1. Cs2NdHoO4 (P-3m1): r2SCAN electron band mass 0.50 m_e
2. KMnF4·H2O (C2/c): r²SCAN+U electron band mass 23.00 m_e
3. LiPbMnO4 (Imma): r²SCAN+U electron band mass 0.42 m_e
4. TlSnCl3 (Cmcm): r²SCAN+rVV10 electron band mass 0.50 m_e
5. K4CaMn3F12 (Im-3m): r²SCAN+U electron band mass 0.54 m_e
6. Fr2Ag2ZrSe4 (C222): r²SCAN+rVV10 electron band mass 0.35 m_e
7. Ca5AsN5 (Pbcm): r2SCAN electron band mass 0.43 m_e
8. RbNa(NH2)2 (Pnma): r²SCAN+rVV10 electron band mass 0.45 m_e
9. Sr2ZnMnO2S2 (P3m1): r2SCAN electron band mass 0.32 m_e
10. CeInSn2Br8 (P2/m): r²SCAN+U electron band mass 20.00 m_e
11. Cu3PSe3S (Cm): r2SCAN electron band mass 0.42 m_e
12. Na3Mn(CO3)(PO4) (P21/m): r²SCAN+U electron band mass 0.58 m_e
13. CaIrAsO6 (P-31c): r2SCAN electron band mass 9.30 m_e
14. TaSe2 (C2/m): r²SCAN+rVV10 electron band mass 0.42 m_e
15. C5H5NO3SZn (P21/c): r²SCAN+rVV10 electron band mass 3.30 m_e
16. TlSr2YCl8 (P2/m): r²SCAN+rVV10 electron band mass 8.20 m_e
17. CsDyMgTe3 (Cmcm): r²SCAN+rVV10 electron band mass 0.51 m_e
18. RbNaAsS3 (C2/m): r²SCAN+rVV10 electron band mass 0.74 m_e
19. CaMnSnBr6 (P-31c): r²SCAN+U+rVV10 electron band mass 0.74 m_e
20. Li2TaO3 (C2/m): r2SCAN electron band mass 2.00 m_e
21. BaSr2V2O8 (R-3m): r2SCAN electron band mass 2.90 m_e
22. alpha-LiIO3: r2SCAN electron band mass 1.10 m_e
23. Ca4Se3S (P2/c): r²SCAN+rVV10 electron band mass 0.41 m_e
24. Sr3Si8P14 (P21/c): r2SCAN electron band mass 0.98 m_e
25. La(SH)S (P21/m): r2SCAN electron band mass 2.30 m_e
26. LiBa2GaO4 (P21/m): r2SCAN electron band mass 0.81 m_e
27. FrBiO3 (R-3): r2SCAN electron band mass 0.46 m_e
28. LiBa2Ge3 (Fddd): r2SCAN electron band mass 1.70 m_e
29. PbZrO3 (R-3): r²SCAN+rVV10 electron band mass 1.10 m_e
30. Rb4CdPu3O12 (Im-3m): r2SCAN electron band mass 3.90 m_e
31. CuGaF6 (C2/m): r²SCAN+rVV10 electron band mass 16.00 m_e
32. K2Y2ZrSe6 (C2/m): r²SCAN+rVV10 electron band mass 0.74 m_e